First-principles data

According to DFT (r2SCAN), a film of largely disordered Zn3Ir on a-ZrO2, with 7 interfacial O atoms per nm² (remark: a learned potential made the glass; this method failed its lab check) has an eWF of 4.848 eV.
According to DFT (r2SCAN), a film of crystalline Ti3HfC4 on a-HfSiO4, with 7 interfacial O atoms per nm² (remark: a learned potential made the glass; this method failed its lab check) has an eWF of 3.948 eV.
According to DFT (r2SCAN), a film of largely disordered RuTl on a-HfO2, with 2 interfacial O atoms per nm² (remark: a learned potential made the glass; this method failed its lab check) has an eWF of 4.658 eV.
At the DFT (r2SCAN) level, a film of Ti3Hf on a-SiO2 (remark: a learned potential made the glass) shows an eWF of 3.688 eV, a Φm,vac (separated metal slab) of 3.483 eV and a rigid work of separation of 3.413 J/m2.
At the DFT (r2SCAN) level, crystalline Hf3MoC4 on amorphous Al2O3 (remark: a learned potential made the glass; this method failed its lab check) shows an eWF of 3.920 eV.
At the DFT (r2SCAN) level, a film of PdSb on a-ZrO2 (remark: a learned potential made the glass; this method failed a lab check: effective work function on HfO₂) shows an eWF of 4.828 eV.
According to DFT (r2SCAN), a film of largely disordered PtTi on a-HfO2, with 4.5 interfacial O atoms per nm² (remark: a learned potential made the glass; this method failed its lab check) has an eWF of 4.096 eV.
At the DFT (r2SCAN) level, a film of crystalline W on a-ZrO2 (remark: a learned potential made the glass; this method failed its lab check) shows an eWF of 3.968 eV.
At the DFT (r2SCAN) level, a film of HfSr on a-Al2O3 (remark: a learned potential made the glass; this method failed a lab check: effective work function on HfO₂) shows an eWF of 3.271 eV.
According to DFT (r2SCAN), a film of Bi3Ta on a-ZrO2 (remark: a learned potential made the glass; this method failed a lab check: effective work function on HfO₂) has an eWF of 4.163 eV.
According to DFT (r2SCAN), a film of crystalline Ti3NbC4 on a-Al2O3 (remark: a learned potential made the glass; this method failed its lab check) has an eWF of 4.622 eV.
At the DFT (r2SCAN) level, largely disordered Zn3Hf on amorphous HfO2 with 2 O/nm² between them (remark: a learned potential made the glass; this method failed its lab check) shows an eWF of 3.748 eV.